Computed values

crystal, space group, case, theory, remark, result
SrTaO3, I4/mcm, +1.5% uniaxial strain along [110], WC, -, density of electronic states g(E) within roughly 0.2 eV on either side of the Fermi level 0.242 states/eV per atom
Mg2CoCuO6, R3, on the lattice of Mg2IrCuO6, r2SCAN meta-GGA, doubtful, density of electronic states g(E) within roughly 0.2 eV on either side of the Fermi level 0.392 states/eV per atom; spin polarization near the Fermi level -97.17 %